compound  space group  functional  remark  result
alpha-MoCl$_3$  -  r2SCAN+U+rVV10  -  energy barrier for interlayer sliding 1.06 meV/Å²; sliding barrier ΔE$_{slide}$ (larger value if there are two inequivalent gaps) 1.06 meV/Å²
TiNi$_6$Al  P4/mmm, no. 123  DFT (r2SCAN)  the magnetic order is undecided  maximum atomic magnetic moment μ$_{max}$ 0.20 μ_B; magnetization 0.07 T; absolute value of the spin polarization at E$_F$ 74 %; energy advantage of parallel spin alignment over the best alternative arrangement 2 meV per magnetic atom